Computed values

We ran r2SCAN+U ΔSCF, scaled to measurement on Li2CaO2 (P-3m1, trigonal) and found that its E_abs(Eu²⁺, lowest 4f→5d) is 2.01 eV and its spectral position of the Eu(II) 5d-4f emission is 1.63 eV.